DFT (r2SCAN) gives a Zn atom (bonded to 4 O; 2.82 Å from the defect) at an O vacancy (charge 0; the missing O was bonded to 1 In, 1 Ga and 1 Zn; nearest metals Ga at 1.6 Å, In at 2.4 Å, Zn at 2.5 Å, Zn at 2.8 Å and In at 3.0 Å) in amorphous InGaZnO4 generated with a cooling rate of 270 K/ps (remark: not checked against measurements; a learned potential made the glass; it may ionize in a larger cell; with the core hole its sign may differ) an initial-state chemical shift of the Zn 1s binding energy from its mean in the defect-free film of -0.03 eV and a change in the atom's initial-state Zn 1s binding energy on introducing the defect of -0.09 eV.